## La-Y-Ru-Sn compound LaYRu2Sn2 (space group #8)
r2SCAN results
states at the Fermi level: 0.33 per eV per atom

## strontium gold germanide SrAu11Ge (space group #12)
r2SCAN results
mean interband ε2 from 800 to 2500 nm: 51

## Sm-Os compound SmOs2 (space group #194)
r2SCAN results
mean Bader basin volume (Sm): 16.2 Å³
mean Bader basin volume (Os): 19.4 Å³

## sodium silver plutonium bromide NaAgPuBr5 (space group #15)
r2SCAN+U results
nearest neighbours (Ag–Br): 2.68 Å
nearest neighbours (Na–Br): 2.85 Å
nearest neighbours (Pu–Br): 2.87 Å

## Fe-Au compound Fe3Au2 (space group #139)
r2SCAN results
states at the Fermi level per eV per atom of its element (Fe 3d): 0.46
states at the Fermi level per eV per atom of its element (Au 5d): 0.075

## Tl2CaMnCl6 (space group R-3)
r2SCAN+U+rVV10 results
electron density of states mass: 1.9 m_e
effective density of conduction states at 300 K: 6.6e+19 per cm³
distance to the next conduction band of its spin: 0.13 eV
hole mass: 23 m_e
hole density of states mass: 19 m_e
effective density of valence states at 300 K: 2e+21 per cm³

## nickel indium antimonide Ni12InSb3 (space group #123)
r2SCAN results
interband ε2 (3 eV): 8.8
interband ε2 (5 eV): 8.7

## sodium yttrium uranium sulfide Na3Y2US6 (space group #12)
r2SCAN results
field gradient Vzz (Y): 1.34 ×10²¹ V/m²
field gradient's asymmetry (Y): 0.09

## rubidium osmium vanadium oxide RbOsV2O8 (space group #12)
r2SCAN results
mean Bader charge (Rb): 0.91 e
mean Bader charge (Os): 2.54 e
mean Bader charge (V): 2.25 e
mean Bader charge (O): -1.00 e

## MnPdSb6 (space group C2/m)
r2SCAN+rVV10 results
electrons per atom (filled shells, Sb 5p): 3.3
band centre from the Fermi level (filled shells, Sb 5p): -3.36 eV

## francium copper oxide Fr2CuO2 (space group #139)
r2SCAN+rVV10 results
interband ε2 (3 eV): 0.01
interband ε2 (5 eV): 2.8

## cesium gallium chromium oxide CsGaCr2O8 (space group #12)
r2SCAN results
nearest neighbours (Cr–O): 1.60 Å
nearest neighbours (Ga–O): 1.96 Å
nearest neighbours (Cs–O): 3.15 Å

## La2Ga2BrCl (space group P3m1)
HSE06 results
calculated least direct gap: 1.11 eV
calculated band gap with spin-orbit coupling: 0.06 eV
calculated least direct gap with spin-orbit coupling: 1.10 eV

## SrOs2F11 (space group I4/mcm)
r2SCAN results
volume: 15.6 Å³ per atom

## InSnSe3 (space group P-1)
r2SCAN+rVV10 results
plasma frequency: 2.32 eV
rms Fermi velocity: 4.86 ×10⁵ m/s
resistivity times mean free path: 46.7 ×10⁻¹⁶ Ω m²
lowest plasma frequency: 1.36 eV
highest plasma frequency: 3.48 eV
resistivity times mean free path along best axis: 21.6 ×10⁻¹⁶ Ω m²

## cesium erbium niobium bromide CsErNb6Br18 (space group #163)
r2SCAN+rVV10 results
bulk over shear modulus: 1.52
longitudinal sound speed: 3.06 km/s
transverse sound speed: 1.81 km/s
mean sound speed: 2.01 km/s
Debye temperature: 196 K
minimum lattice thermal conductivity: 0.40 W/(m K)